Calculated properties

## Pt₂CrSi₃ (space group Pmc2₁)
r2SCAN results
bulk modulus B: 190 GPa

## PrCr2B6 (space group Immm)
r2SCAN results
volume: 9.6 Å³ per atom

## MgMnO(AsO4) (space group P212121)
HSE06 results
calculated energy band gap: 2.82 eV

## CrYBaO₄ (space group Pnma)
r2SCAN+U results
electron DOS effective mass: 4.4 m_0
effective density of states in the conduction band at 300 K: 2.3e+20 per cm³
E(next same-spin CB) − E(lowest CB): 0.02 eV
hole effective mass: 11 m_0
mdh*: 5.9 m_0
300 K effective density of valence-band states NV: 3.6e+20 per cm³